First-principles data

At the r2SCAN+rVV10 level, Cs2VF6 [P-3m1] shows a density of 4.54 g/cm³, an energy above competing phases of -46 meV/atom and a cohesive energy of 4.61 eV/atom. At the r²SCAN level, the iron iridium fluoride FeIrF6 [R-3] shows a density of 6.09 g/cm³, an energy above competing phases of 5 meV/atom and a cohesive energy of 4.21 eV/atom. At the r²SCAN level, the copper manganese tin telluride Cu2MnSnTe4 [I-42m] shows a density of 5.73 g/cm³, an energy above competing phases of 14 meV/atom and a cohesive energy of 3.19 eV/atom. According to r²SCAN, the Pt-Sn compound Pt3Sn4 [P63/mmc] has an energy above competing phases of 46 meV/atom.